hexagonal intermetallic MnCu$_{3}$ [P6$_{3}$/mmc, no. 194] was studied in r2SCAN meta-GGA (remark: metallic, and in good metals electrons carry most of the heat), where its Pugh ratio (K/G) equals 2.73, its longitudinal sound velocity v$_{L}$ equals 4.96 km s⁻¹, its shear wave velocity equals 2.46 km s⁻¹, its average elastic wave velocity v$_{m}$ equals 2.76 km s⁻¹, its Debye temp. equals 356 K and its glass limit of κ$_{lat}$ equals 1.0 W/m·K.
Within r2SCAN meta-GGA, orthorhombic intermetallic BaPdPtAl$_{5}$ [Imm2, no. 44] is found to have a real part of the dielectric constant at a wavelength of 633 nm of -4.1 and an imaginary part of the dielectric function at 633 nm of 16.
Within r2SCAN meta-GGA, La2Ir3AgGe4 [P-4m2] is found to have a formation energy per atom of -0.73 eV atom⁻¹.
CsKSnSeS2 [C2/m] was studied in HSE06 hybrid DFT, where its computed direct gap E$_{g}$^dir equals 3.17 eV, its computed band-gap energy (incl. SOC) equals 3.00 eV and its computed E$_{g}$^dir (with SOC) equals 3.10 eV.
Within r2SCAN meta-GGA, tetragonal intermetallic BaAgInSn$_{2}$ [I$\bar{4}$m2, no. 119] is found to have a resistivity–mean free path product along the worst axis of 51.4 ×10⁻¹⁶ Ω m².
Within r2SCAN+rVV10, K2PtCl6-type TcCs$_{2}$Cl$_{6}$ is found to have an occupation n_5p per Cs atom of 6.0, a mean energy of the filled cesium 5p states measured from the valence band edge of -6.23 eV, an occupation n_4d per Tc atom of 5.1, a mean energy of the filled technetium 4d states measured from the valence band edge of -2.73 eV, an occupation n_3p per Cl atom of 5.5 and a mean energy of the filled chlorine 3p states measured from the valence band edge of -1.95 eV.
tetragonal sodium magnesium hydride Na$_{2}$MgH$_{4}$ [I4$_{1}$/acd, no. 142] was studied in r2SCAN meta-GGA, where its electron density-of-states effective mass equals 1.7 m₀, its electron effective density of states (Nc) at room temperature equals 5.7e+19 cm⁻³, its energy separation between the two lowest conduction bands equals 0.00 eV, its hole effective mass m$_{p}$* equals 1.1 m₀, its hole DOS mass m$_{dh}$ equals 2.9 m₀ and its VB effective density of states at room temperature equals 1.3e+20 cm⁻³.
Within r2SCAN+rVV10, rhombohedral lithium thallium zinc bromide Li$_{3}$Tl$_{3}$ZnBr$_{8}$ [R$\bar{3}$m, no. 166] is found to have a hole effective mass in the ab plane of 2.1 m₀ and a hole effective mass along c of 0.29 m₀.
Within r2SCAN+rVV10, monoclinic C$_{2}$H$_{8}$Cl$_{6}$CuNZr [P2$_{1}$/c, no. 14] is found to have a mean N Bader volume of 10.4 Å^3, a mean H Bader volume of 5.5 Å^3, a mean Cu Bader volume of 13.5 Å^3, a mean Zr Bader volume of 11.7 Å^3, a mean C Bader volume of 9.8 Å^3 and a mean Cl Bader volume of 29.9 Å^3.
Within r2SCAN+U, SrFe4Cm3O12 [Pm] is found to have a Fe–O nearest-neighbor distance of 1.96 Å, a minimum Cm–O interatomic distance of 2.36 Å and a Sr–O nearest-neighbor distance of 2.45 Å.
monoclinic intermetallic CoRh$_{5}$ [P2/m, no. 10] was studied in r2SCAN meta-GGA, where its computed band gap E$_{g}$ equals 0.00 eV.
Within r2SCAN meta-GGA, orthorhombic intermetallic ZrTi$_{2}$Co [Cmcm, no. 63] is found to have a reflectivity at 450 nm of 57 %, a reflectivity at 550 nm of 56 %, a reflectivity at 633 nm of 56 % and a reflectivity at 650 nm of 56 %.
Within r2SCAN+rVV10, monoclinic barium tantalum sulfide BaTa$_{2}$S$_{6}$ [C2/m, no. 12] is found to have a VB1–VB2 splitting of 0.56 eV.
Within r2SCAN+U, triclinic manganese vanadium oxide MnV$_{4}$O$_{12}$ [P1, no. 1] is found to have an energy above the convex hull of 70 meV per atom and a volumetric mass density of 4.05 g/cm3.
rhombohedral nickel cobalt manganese telluride NiCo$_{2}$MnTe$_{6}$ [R3, no. 146] was studied in r2SCAN meta-GGA, where its occupation n_3d per Ni atom equals 8.8, its barycentre of the filled part of the Ni 3d band referenced to the Fermi energy equals -2.49 eV, its occupation n_3d per Co atom equals 7.9, its barycentre of the filled part of the Co 3d band referenced to the Fermi energy equals -1.80 eV, its occupation n_3d per Mn atom equals 5.5 and its barycentre of the filled part of the Mn 3d band referenced to the Fermi energy equals -3.44 eV.
Within r2SCAN meta-GGA, orthorhombic potassium dysprosium molybdenum oxide KDyMo$_{2}$O$_{8}$ [Pbcn, no. 60] is found to have a conduction-band effective mass along c of 2.5 m₀, an electron m* (∥ a) of 3.2 m₀ and a conduction-band effective mass along b of 16 m₀.